DFT results

Compound & Case & Method & Remark & Plane-resolved DOS at E = EF in cation plane no. 13 [per eV per cation] & Plane-resolved DOS at E = EF in cation plane no. 14 [per eV per cation] & Plane-resolved DOS at E = EF in cation plane no. 15 [per eV per cation] & Plane-resolved DOS at E = EF in cation plane no. 16 [per eV per cation] \\
\hline
short-circuited Pt/PbZr0.5Ti0.5O3/Pt heterostructure (tetragonal P4mm film, all layers (001)-oriented) & 16 cation planes thick, ending in (Zr,Ti)O2 below and PbO above, ordered alloy, fcc Pt strained to fit the film, abrupt single-domain model, polarized toward the top interface, planes counted from the interface that the polarization points away from & r2SCAN+rVV10 & not checked against measurements & 0.00029 & 0.0018 & 0.010 & 0.077 \\
short-circuited Ag/PbZr0.5Ti0.5O3/Ag heterostructure (tetragonal P4mm film, all layers (001)-oriented) & 16 cation planes thick, ending in (Zr,Ti)O2 below and PbO above, ordered alloy, fcc Ag strained to fit the film, single domain, polarized away from the top interface, planes counted from the interface that the polarization points away from & r2SCAN+rVV10 & not checked against measurements; an interface reacted & 0.00013 & 0.011 & 0.014 & 0.32 \\
a shorted capacitor of tetragonal (P4mm) PbZr0.5Ti0.5O3 (001) between Rh(001) electrodes & 16 cation planes thick, ending in (Zr,Ti)O2 below and PbO above, ordered alloy, fcc Rh strained to fit the film, single domain, polarized toward the top interface, planes counted from the interface that the polarization points away from & r2SCAN+rVV10 & not checked against measurements; the electrode is strained by up to 6.0% & 0.00066 & 0.0031 & 0.025 & 0.15 \\